First-principles data

rMS-RPBEl predicts that Al$_{2}$NP (space group No. 31) has an average electron effective mass of 0.26 m₀. DFT (r2SCAN) gives SrBaNI (space group P63mc) an enthalpy of formation of -1.36 eV atom⁻¹.